Simulation summary

trigonal Zn8SSe4Te3 in No. 156 by DFT-PBE -> CBM effective mass 0.09 m0